zinc-blende cadmium telluride, P_Te-V_Cd complex, charge -2, C3v symmetry, local vibrational mode: the highest of 2, 2-fold degenerate / r²SCAN / harmonic vibrational wavenumber: 302 cm-1 / ω_harm (64-site cell, 1 k-point): 302 cm-1
hydroxylated anatase-phase TiO₂ (001), terminal OH site density 4.7 per nm², reaction O-TiF3* + H2O → O-TiF2(OH)* + HF (co-reactant's ligand exchange; following O-H* + TiF4 → O-TiF3* + HF; the grafted Ti is bonded to one O and one OH of the surface), cell cross-section 1.28 nm² parallel to the surface / r2SCAN+rVV10 / interatomic distance of the newly created Ti-O bond in the reaction product: 1.88 angstrom
rock salt AlN with C on 2.08% of the anion sites and O on 2.08% of the anion sites, supercell of Al₄₈CN₄₆O, σ_ij = 0 for all components / HSE06 on r2SCAN+rVV10 geometries (remark: not checked against measurements) / VBM relative to wurtzite, aligned at the anions: 0.60 eV / CBM relative to wurtzite CBM (aligned at the anions): 1.33 eV
the reaction HCHO* → HCO* + H* on Rh(111) precovered with 2.5 Me-amd per nm², 1.57 nm² cell, Me-amd: N,N'-dimethylacetamidinate / optB88-vdW//rev-vdW-DF2 (remark: the same calculation in rev-vdW-DF2 missed its lab check on clean surfaces' barriers; any barrier to entering the layer is left out) / TS energy vs. gas-phase reactant: -1.04 eV
dinickel silicide (Ni₂Si) (Pnma), free-standing 1.05 nm thick (001) film, 18-atomic-layer slab, both surfaces Ni-terminated, unrelaxed spacing of 0.64 Å to the subsurface Si layer, T = 300 K, transport along [100] / PBEsol on rescaled r2SCAN geometries (remark: not checked against measurements) / conductance per unit width in the ballistic limit (Fermi energy shifted by -0.2 eV): 5.72 G₀/nm / conductance per unit width in the ballistic limit (Fermi energy shifted by -0.1 eV): 6.84 G₀/nm / conductance per unit width in the ballistic limit (Fermi energy shifted by +0.1 eV): 6.64 G₀/nm / conductance per unit width in the ballistic limit (Fermi energy shifted by +0.2 eV): 6.81 G₀/nm
α-AlF₃(011̄2) at the hexacoordinated surface site, reaction Al* + F* + Ga(NMe2)3(g) → Al(NMe2)* + GaF(NMe2)2(g) at a top Al atom (originally bonded to 6 F), simulation cell with a 1.92 nm² cross-section parallel to the surface / rev-vdW-DF2//r2SCAN+rVV10 (remark: not checked against measurements) / ΔE_uptake of the ligand: 0.41 eV
amorphous InGaZnO₄ surface model (OH coverage = 6.9 nm⁻²), band of the Al-O stretch of O bonded to Al and two Zn (mixed with the skeletal bend at Zn bonded to four O; one mode per cell) at the reacting site before the step O-H* + O-AlCl2* → (O)2AlCl* + HCl (earlier: AlCl3 monomer binds at O-H and loses Cl as HCl), cell covering 1.2 square nanometres / r2SCAN+rVV10 (remark: such values missed their lab check in r2SCAN+rVV10; one small patch, and a learned potential made the glass; other bonds also changed, which the equation doesn't show) / ω_harm: 839 cm-1 / ν̃_harm with H replaced by ²H: 848 cm-1
acid hydrolysis of the Si–Br bond in Si(SiH₃)₃–Br (a cluster model of halogen-etched silicon) by H₃O⁺ in aqueous solution, with 1 more explicit water and 1 M etchant, adduct-forming associative path / ωB97M-V/SMD//B3LYP-D4 (remark: this method missed its lab check; with so few waters the separated reactants lie too high, so the etchant seems too reactive) / relative electronic energy of the pre-reactive complex (separated reactants set to zero): -14.5 kJ mol⁻¹ / electronic energy of the adduct intermediate relative to the separated reactants: 13.6 kJ mol⁻¹ / E_elec(PC) rel. to isolated reactants: 40.4 kJ mol⁻¹
α-cristobalite SiO2(101) with 4.9 single silanols per nm², one impact of a neutral 25 eV Ar atom, incident along the normal, on a line that passes 0.60 Å from H 0.1 Å above the top and 1.31 Å from O 0.3 Å below the top, slab at 0 K, at the moment of the greatest force on the projectile / r2SCAN molecular dynamics (remark: one trajectory, not a mean) / projectile force F_proj: 13.5 eV/Å / distance between the projectile and the nearest H atom: 1.71 angstrom / vertical distance of the projectile below the host's top atom (negative above it): -0.79 angstrom
initially clean Ru(101̄0) after adsorption of 4.4 I atoms per nm², reaction I(g) → I(surface), simulation cell with a 0.92 nm² cross-section parallel to the surface / r2SCAN+rVV10 (remark: this method missed its lab check; r2SCAN+rVV10's magnetism here may be an artefact) / coverage-averaged reaction energy, 0 → this coverage: -3.71 eV
zinc-blende indium phosphide (F4̄3m), Si_In-V_P complex, ground-state configuration in each charge state / HSE / lowest principal value of the defect elastic dipole, q = +1, Fermi energy at the valence-band maximum (expansion positive): -17.1 eV / intermediate principal component of the defect elastic dipole in charge state +1, Fermi energy at the valence-band maximum, positive for a defect that expands the host: -10.2 eV / highest principal component of the elastic dipole tensor, P_max (charge state +1, Fermi level at the valence band maximum, positive for expansion of the host): -0.9 eV
SiO₂/strained-Si₀.₇₅Ge₀.₂₅(001) (in-plane lattice constant of Si), interstitial H (charge 0; spin moment 1 μB; 0.6 Å into the amorphous SiO2 from the interface; nearest its centre are H at 0.0 Å, Si at 1.5 Å and O at 2.5 Å) in a stack / PBEsol on HSE06 geometries (remark: atoms' shifts narrowly missed their lab check; one small model of the interface; the alloy is an ordered stand-in; includes a wider rearrangement of the stack) / defect-induced initial-state Si 2p core-level shift for one atom 1.5 Å from the defect center: -0.18 eV / initial-state O 1s core-level shift (CLS) in binding energy due to the defect for a single atom at 2.5 Å from its centre (lower in value of 2 inequivalent sites there): 0.02 eV / initial-state O 1s core-level shift (CLS) in binding energy due to the defect for a single atom at 2.5 Å from its centre (higher in value of 2 inequivalent sites there): 0.42 eV / defect-induced initial-state O 1s core-level shift for one atom 2.7 Å from the defect center: 0.05 eV / initial-state O 1s core-level shift (CLS) in binding energy due to the defect for a single atom at 2.8 Å from its centre (lower in value of 2 inequivalent sites there): 0.06 eV / initial-state O 1s core-level shift (CLS) in binding energy due to the defect for a single atom at 2.8 Å from its centre (higher in value of 2 inequivalent sites there): 0.12 eV
4H-SiC (P63mc), interstitial N, 4H polytype, charge -1 / HSE (remark: from a small supercell, whose images affect the defect strongly) / d(N–Si) for the 3rd nearest Si atom: 1.98 angstrom / N–Si stretching force constant for the 3rd nearest Si atom: 0.8 eV/Å² / N–C distance to the 2nd nearest C atom: 2.34 angstrom / bond-stretching force constant between nitrogen and its 2nd closest carbon atom: 7.7 eV/Å² / N–Si distance (4th nearest Si atom): 2.44 angstrom / bond-stretching force constant k between N and its 4th closest Si atom: 1.8 eV/Å²
gaseous Mn(CO), name: carbonylmanganese / r2SCAN-D4//ωB97X-D3(BJ) (remark: not checked against measurements; this method's vertical and adiabatic electronic energies are in an impossible order, so at least one is poor) / EA_adiab: 0.98 eV / vertical detachment energy (VDE) of the anion: 0.76 eV
elementary step CH₃OH* → CH₃* + OH* over Mo(321) in the presence of 3.6 preadsorbed N(CH₃)₂ species per nm², 1.11 nm² of surface per periodic cell / optB88-vdW//rev-vdW-DF2 (remark: the same calculation in rev-vdW-DF2 missed its lab check on clean surfaces' barriers) / activation energy (E_a) relative to the adsorbed reactant state: 0.71 eV / reverse activation barrier from the separately adsorbed products: 2.78 eV / TS energy vs. gas-phase reactant: 0.28 eV / transition-state destabilisation relative to the clean surface, both energies referenced to the gas (positive = less stable): 0.61 eV
wurtzite gallium nitride (P6₃mc), In_Ga-V_Ga complex, charge 0, spin 3/2, about Cs symmetry, nucleus: Ga with 4 N at 1.93 to 1.94 Å, 1.94 Å from the atom with the most spin / PBEsol on HSE06 geometries / e²qQ/h for ⁶⁹Ga: 7.19 MHz / atomic spin population (Voronoi partitioning): 0.001 electrons
GaN in the NaCl (B1) structure containing 25% magnesium and 8.33% tungsten on the metal sites, zero pressure, one Ga₃₂Mg₁₂W₄N₄₈ SQS / HSE06 on r2SCAN+rVV10 geometries (remark: not checked against measurements) / VBM relative to wurtzite, aligned at the anions: -0.64 eV / CBM relative to wurtzite CBM (aligned at the anions): 0.26 eV
diamond cubic Si (Fd-3m), interstitial C, net spin 0 μB at charge 0 and 1 μB at charge -1 / DD-r2SCAN (remark: such values missed their lab check) / ΔE_rel at q = 0, initial geometry q = -1: 0.17 eV / S (q = 0, from the q = -1 geometry): 7.4 / ħΩ (charge 0, 0/-1 configuration coordinate): 23 meV / ΔE_rel at q = -1, initial geometry q = 0: 0.07 eV / S (q = -1, from the q = 0 geometry): 3.3 / ħΩ (charge -1, 0/-1 configuration coordinate): 20 meV
an O vacancy near the interface of amorphous La2O3 on amorphous HfO2, 5.8 Å into the amorphous La2O3 from interface 2, at a site bonded to 4 La / TASK (remark: one site in one model; shallow levels aren't counted; includes a wider rearrangement of the stack; a lower structure may be missing) / stable charge state at the VBM of amorphous La₂O₃: 2 e / stable charge state at the CBM of amorphous La₂O₃: 0.00 e
Pt_4 on hydroxylated m-HfO₂(1̄11) (2.3 terminal and 2.3 bridging OH groups per nm²), adsorption only, no surface reaction / r2SCAN+rVV10 (remark: this method missed its lab check) / flat-lying to heaped or upright conversion energy: -0.67 eV
AlN in the NaCl (B1) structure containing 8.33% beryllium and 8.33% titanium on the metal sites, zero pressure, one Al₄₀Be₄Ti₄N₄₈ SQS / HSE06 on r2SCAN+rVV10 geometries (remark: this method missed its lab check) / computed bandgap energy (counting any defect levels): 2.54 eV
bare germanium (001) wafer surface, 2×1 reconstructed, reaction SiH4(g) → SiH3* + H* (dissociative adsorption; SiH3 goes to the Ge atom and H to the B atom) at the two atoms of one dimer (bare Ge and bare B), cell cross-section 2.56 nm² parallel to the surface / HSE06-D3(BJ)//r2SCAN+rVV10 (remark: r2SCAN+rVV10 missed its lab check on barriers; a higher saddle may lie on the way; the saddle covers only a later part of the step; the saddle covers only part of the step) / activation energy for the back reaction: 1.22 eV
fluorite calcium fluoride, Na_Ca-Hᵢ complex, defect charge 0, point group C2v / HSE06 at r2SCAN's lattice / average distance between the defect H atom and 2 neighboring F atoms: 1.125 angstrom / H···F distance from the defect H atom to the nearest acceptor it points toward: 1.124 angstrom / d(Na–H) at the defect: 2.178 angstrom
hydrogen-terminated germanium (111) with one Ge-H bond per top-layer atom, etch step (*Ge)GeH2(OH) + HF(g) + H2O(g) → *GeH + GeH2F(OH)(g) + H2O(g) (HF breaking the last Ge-Ge back bond, with H2O as the proton's relay), computational cell spanning 1.25 nm² in the surface plane / r2SCAN+rVV10 / shift in the out-of-plane dipole per cell relative to the pre-step surface (positive toward vacuum, after reaction and loss of any volatile product): 0.14 e Å